r2SCAN meta-GGA run on InTe-II, (311)-oriented surface finished: work function = 4.5 eV
HSE06 hybrid DFT run on monoclinic Tm3YO6 in Pm, No. 6 (remark: 4f moments left out) finished: net magnetic moment = 0.0 μB per atom